When SrPdZn$_{2}$Ga (Imm2) is calculated with r²SCAN, the electrons per atom (filled shells, Ga 4p) is 3.0 and the band centre from the Fermi level (filled shells, Ga 4p) is -2.32 eV.
When YIr$_{4}$Sn$_{6}$ (I$\bar{4}$2m) is calculated with r²SCAN, the electrons per atom (filled shells, Y 4d) is 1.9, the band centre from the Fermi level (filled shells, Y 4d) is -3.36 eV, the electrons per atom (filled shells, Ir 5d) is 8.2, the band centre from the Fermi level (filled shells, Ir 5d) is -3.52 eV, the electrons per atom (filled shells, Sn 5s) is 1.4 and the band centre from the Fermi level (filled shells, Sn 5s) is -8.44 eV.
When Hf2Zn2In (P4/mbm) is calculated with r²SCAN, the electrons per atom (filled shells, Hf 5d) is 3.3, the band centre from the Fermi level (filled shells, Hf 5d) is -2.13 eV, the electrons per atom (filled shells, Zn 3d) is 9.9, the band centre from the Fermi level (filled shells, Zn 3d) is -7.76 eV, the electrons per atom (filled shells, In 5s) is 1.2 and the band centre from the Fermi level (filled shells, In 5s) is -6.88 eV.
When C$_{12}$H$_{32}$CuF$_{2}$N$_{4}$O$_{4}$ (P$\bar{1}$) is calculated with r2SCAN+rVV10, the electrons per atom (filled shells, N 2p) is 4.1, the band centre from the valence band top (filled shells, N 2p) is -6.09 eV, the electrons per atom (filled shells, H 1s) is 0.6, the band centre from the valence band top (filled shells, H 1s) is -6.45 eV, the electrons per atom (filled shells, Cu 3d) is 9.4 and the band centre from the valence band top (filled shells, Cu 3d) is -2.73 eV.
We ran r²SCAN on ordered Hg$_{0.5}$Zn$_{0.5}$S (P$\bar{4}$m2) and found that its electrons per atom (filled shells, Hg 5d) is 10, its band centre from the valence band top (filled shells, Hg 5d) is -6.42 eV, its electrons per atom (filled shells, Zn 3d) is 10, its band centre from the valence band top (filled shells, Zn 3d) is -6.39 eV, its electrons per atom (filled shells, S 3p) is 5.1 and its band centre from the valence band top (filled shells, S 3p) is -2.74 eV.
When LaNi2GaGe (P4/nmm) is calculated with r²SCAN, the electrons per atom (filled shells, Ga 4s) is 1.2, the band centre from the Fermi level (filled shells, Ga 4s) is -6.39 eV, the electrons per atom (filled shells, Ga 4p) is 2.3, the band centre from the Fermi level (filled shells, Ga 4p) is -2.93 eV, the electrons per atom (filled shells, Ge 4s) is 1.4 and the band centre from the Fermi level (filled shells, Ge 4s) is -8.97 eV.
We ran r²SCAN on IrAsP (P2$_{1}$/c) and found that its electrons per atom (filled shells, P 3p) is 3.4 and its band centre from the valence band top (filled shells, P 3p) is -4.11 eV.
We ran r²SCAN on Pd$_{5}$HgSe (P4/mmm) and found that its electrons per atom (filled shells, Pd 4d) is 9.4, its band centre from the Fermi level (filled shells, Pd 4d) is -2.58 eV, its electrons per atom (filled shells, Hg 5d) is 9.9, its band centre from the Fermi level (filled shells, Hg 5d) is -7.25 eV, its electrons per atom (filled shells, Se 4p) is 4.2 and its band centre from the Fermi level (filled shells, Se 4p) is -5.70 eV.
We ran r²SCAN on SrAg$_{2}$AuIn (Imm2) and found that its electrons per atom (filled shells, In 5p) is 2.5 and its band centre from the Fermi level (filled shells, In 5p) is -2.73 eV.
We ran r²SCAN on SrCuN (Pnma) and found that its electrons per atom (filled shells, Cu 3d) is 9.5, its band centre from the valence band top (filled shells, Cu 3d) is -2.98 eV, its electrons per atom (filled shells, N 2p) is 4.7 and its band centre from the valence band top (filled shells, N 2p) is -2.82 eV.
We ran r²SCAN on NpNi (Fd$\bar{3}$m) and found that its electrons per atom (filled shells, Np 6d) is 2.8, its band centre from the valence band top (filled shells, Np 6d) is -2.89 eV, its electrons per atom (filled shells, Np 5f) is 4.3, its band centre from the valence band top (filled shells, Np 5f) is -1.00 eV, its electrons per atom (filled shells, Ni 3d) is 8.7 and its band centre from the valence band top (filled shells, Ni 3d) is -2.24 eV.
When C8H8BrNO4S (P-1) is calculated with r2SCAN+rVV10, the electrons per atom (filled shells, N 2p) is 4.0, the band centre from the valence band top (filled shells, N 2p) is -4.66 eV, the electrons per atom (filled shells, S 3p) is 1.6, the band centre from the valence band top (filled shells, S 3p) is -7.05 eV, the electrons per atom (filled shells, Br 4p) is 5.0 and the band centre from the valence band top (filled shells, Br 4p) is -2.00 eV.
When CaCuAsO$_{4}$ (Imma) is calculated with r²SCAN, the electrons per atom (filled shells, O 2p) is 5.1 and the band centre from the valence band top (filled shells, O 2p) is -4.43 eV.
When La$_{2}$Rh$_{4}$SnSb$_{3}$ (P$\bar{4}$m2) is calculated with r²SCAN, the electrons per atom (filled shells, Sb 5p) is 3.3 and the band centre from the Fermi level (filled shells, Sb 5p) is -3.81 eV.
When La2ScPt3Sn4 (P-4m2) is calculated with r²SCAN, the electrons per atom (filled shells, Pt 5d) is 9.0, the band centre from the Fermi level (filled shells, Pt 5d) is -3.51 eV, the electrons per atom (filled shells, Sn 5s) is 1.4, the band centre from the Fermi level (filled shells, Sn 5s) is -7.81 eV, the electrons per atom (filled shells, Sn 5p) is 2.9 and the band centre from the Fermi level (filled shells, Sn 5p) is -3.01 eV.
We ran r2SCAN+U+rVV10 on CsFe2SnCl8 (C2/m) and found that its electrons per atom (filled shells, Cs 5p) is 6.0, its band centre from the Fermi level (filled shells, Cs 5p) is -7.58 eV, its electrons per atom (filled shells, Fe 3d) is 6.0, its band centre from the Fermi level (filled shells, Fe 3d) is -5.53 eV, its electrons per atom (filled shells, Sn 5s) is 2.0 and its band centre from the Fermi level (filled shells, Sn 5s) is -5.66 eV.
We ran r2SCAN+U on NiPd$_{2}$O$_{2}$(SeO$_{4}$) (C2/c) and found that its electrons per atom (filled shells, O 2p) is 4.8 and its band centre from the valence band top (filled shells, O 2p) is -4.01 eV.
We ran r²SCAN on Hf3Ru4Ge (Pmmm) and found that its electrons per atom (filled shells, Ge 4p) is 2.8 and its band centre from the Fermi level (filled shells, Ge 4p) is -4.54 eV.
When La$_{3}$Ge$_{4}$ (Cmcm) is calculated with r²SCAN, the electrons per atom (filled shells, La 5d) is 2.1, the band centre from the Fermi level (filled shells, La 5d) is -2.04 eV, the electrons per atom (filled shells, La 4f) is 0.1, the band centre from the Fermi level (filled shells, La 4f) is -1.44 eV, the electrons per atom (filled shells, Ge 4s) is 1.4 and the band centre from the Fermi level (filled shells, Ge 4s) is -7.94 eV.
We ran r²SCAN on LaRuGe3 (I4mm) and found that its electrons per atom (filled shells, Ge 4s) is 1.4, its band centre from the Fermi level (filled shells, Ge 4s) is -8.49 eV, its electrons per atom (filled shells, Ge 4p) is 2.5 and its band centre from the Fermi level (filled shells, Ge 4p) is -3.13 eV.
When C$_{16}$H$_{15}$ClN$_{2}$O$_{6}$ (P$\bar{1}$) is calculated with r2SCAN+rVV10, the electrons per atom (filled shells, N 2p) is 3.0, the band centre from the valence band top (filled shells, N 2p) is -6.63 eV, the electrons per atom (filled shells, Cl 3p) is 5.0 and the band centre from the valence band top (filled shells, Cl 3p) is -3.33 eV.
When Rb$_{3}$Bi$_{2}$ScSe$_{6}$ (C2/m) is calculated with r2SCAN+rVV10, the electrons per atom (filled shells, Se 4p) is 4.9 and the band centre from the valence band top (filled shells, Se 4p) is -1.70 eV.
We ran r2SCAN+rVV10 on C$_{9}$H$_{12}$N$_{2}$O$_{4}$ (P2$_{1}$) and found that its electrons per atom (filled shells, N 2p) is 2.8 and its band centre from the valence band top (filled shells, N 2p) is -4.94 eV.
When CoTe$_{6}$O$_{13}$ (P$\bar{1}$) is calculated with r2SCAN+U, the electrons per atom (filled shells, O 2p) is 5.0 and the band centre from the valence band top (filled shells, O 2p) is -3.20 eV.
When CsTl$_{2}$InF$_{6}$ (R$\bar{3}$m) is calculated with r²SCAN, the electrons per atom (filled shells, In 5s) is 0.4, the band centre from the valence band top (filled shells, In 5s) is -4.45 eV, the electrons per atom (filled shells, In 5p) is 0.6, the band centre from the valence band top (filled shells, In 5p) is -3.16 eV, the electrons per atom (filled shells, F 2p) is 5.7 and the band centre from the valence band top (filled shells, F 2p) is -2.01 eV.
When Cs$_{6}$OS$_{2}$ (P2$_{1}$/c) is calculated with r2SCAN+rVV10, the electrons per atom (filled shells, Cs 5p) is 5.9, the band centre from the valence band top (filled shells, Cs 5p) is -8.46 eV, the electrons per atom (filled shells, O 2p) is 5.4, the band centre from the valence band top (filled shells, O 2p) is -0.45 eV, the electrons per atom (filled shells, S 3p) is 5.4 and the band centre from the valence band top (filled shells, S 3p) is -0.32 eV.
We ran r²SCAN on Y12Ni6Ga (Im-3) and found that its electrons per atom (filled shells, Ga 4p) is 2.7 and its band centre from the Fermi level (filled shells, Ga 4p) is -1.38 eV.
We ran r²SCAN on Ba$_{2}$RhAu$_{3}$Sn$_{4}$ (P$\bar{4}$m2) and found that its electrons per atom (filled shells, Sn 5s) is 1.6, its band centre from the Fermi level (filled shells, Sn 5s) is -7.41 eV, its electrons per atom (filled shells, Sn 5p) is 3.0 and its band centre from the Fermi level (filled shells, Sn 5p) is -2.91 eV.
When Sc$_{3}$RhGa$_{2}$AlSn$_{2}$ (Amm2) is calculated with r²SCAN, the electrons per atom (filled shells, Ga 4p) is 2.3, the band centre from the Fermi level (filled shells, Ga 4p) is -3.81 eV, the electrons per atom (filled shells, Al 3p) is 2.2, the band centre from the Fermi level (filled shells, Al 3p) is -3.93 eV, the electrons per atom (filled shells, Sn 5s) is 1.3 and the band centre from the Fermi level (filled shells, Sn 5s) is -8.35 eV.
When Ti$_{2}$AuZn (P4/mmm) is calculated with r²SCAN, the electrons per atom (filled shells, Ti 3d) is 3.0, the band centre from the Fermi level (filled shells, Ti 3d) is -1.53 eV, the electrons per atom (filled shells, Au 5d) is 9.5, the band centre from the Fermi level (filled shells, Au 5d) is -5.33 eV, the electrons per atom (filled shells, Zn 3d) is 9.9 and the band centre from the Fermi level (filled shells, Zn 3d) is -7.29 eV.
When C$_{2}$H$_{12}$CuN$_{8}$O$_{8}$ (C2/c) is calculated with r2SCAN+rVV10, the electrons per atom (filled shells, N 2p) is 3.1, the band centre from the valence band top (filled shells, N 2p) is -6.93 eV, the electrons per atom (filled shells, H 1s) is 0.4 and the band centre from the valence band top (filled shells, H 1s) is -7.42 eV.
We ran r²SCAN on Y4CuAg2Al (R-3m) and found that its electrons per atom (filled shells, Y 4d) is 2.1, its band centre from the Fermi level (filled shells, Y 4d) is -1.94 eV, its electrons per atom (filled shells, Cu 3d) is 9.7, its band centre from the Fermi level (filled shells, Cu 3d) is -3.11 eV, its electrons per atom (filled shells, Ag 4d) is 9.7 and its band centre from the Fermi level (filled shells, Ag 4d) is -5.30 eV.